ordered Sn0.1Ge0.3Si0.6 [#8], neutral vacant silicon site (site 4 of 6), 30-atom supercell | hybrid DFT (HSE06) (remark: doubtful: the moment doesn't fit the electron count, so bands are partly filled on this k-mesh) | theoretical gap between filled and empty levels 0.000 eV | net spin moment of the cell 1 μB | largest spin moment on one atom 0.121 μB
ruthenium palladium arsenide RuPdAs [#216] | DFT-PBEsol (remark: without LO-TO splitting) | top optical phonon 249 cm⁻¹
PtTeSe4 [#12], sheet, 3-layer slab | HSE06+D3(BJ) (remark: doubtful) | theoretical smallest direct gap 0.382 eV
RbKZn2P2 [P-3m1] | DFT-PBEsol | energy of formation -0.43 eV per atom
Mg3IrCu2 intermetallic [#164], (10-10) face, 7.6-Å-thick slab | DFT-PBEsol | surface energy 1.42 J/m²
Tl2HfBr2I4 [#12] | vdW-DF2 | volume 41.4 Å³ per atom
Mg3AuZn2 [P4/mmm], Cd substituting for Zn, 1 in 8 | PET-OMat-S (machine-learned potential) | substitution energy 0.04 eV
LiLaC2N4 [P21/m], Na substituting for Li, 1 in 4 | HISS | theoretical widest gap near the Fermi level 4.761 eV | theoretical gap between filled and empty levels 4.761 eV
magnesium platinum silicide Mg4PtSi2 [#166] | DFT (r2SCAN) | energy of formation -0.36 eV per atom
Zr6NO [#148], arsenic on the nitrogen site, 1 out of 4 | DFT (r2SCAN) | substitution energy 2.98 eV
Ti2Al5 intermetallic [#139], tantalum on the titanium site, 1 out of 10 | DFT (r2SCAN) | density of states within about 0.4 eV of the Fermi level 0.639 states/eV per atom
IrCu intermetallic, (110) film, t_film ≈ 8 Å, surface ∥ parent {110}_tet, Ni replacing the outermost Cu | DFT (r2SCAN) | theoretical band gap 0.00 eV